Simulation summary

Within r²SCAN, P-4m2 Si$_{3}$Ge with 7.5×10²⁰ V atoms/cm³ occupying 6.25% of the Ge positions (non-SOC calculation, ordered alloy host at its undoped r2SCAN lattice constants, periodic neutral impurity array) (remark: not checked against measurements) is found to have an energy of the conduction valley at 0.33 of the way from Γ to Z relative to the band edge (undoped host) of 0.189 eV.